Computed values

Crystal & Symmetry & Functional & Remark & ΔH$_{mix}$ relative to AgAsO$_3$ (C2/c) and AuAsO$_3$ (C2/c) [meV/atom] \\
\hline
AgAs$_4$Au$_3$O$_{12}$ & C2, No. 5 & GGA-PBE & doubtful: the cell and its end members may not have kept one structure & 0.592 \\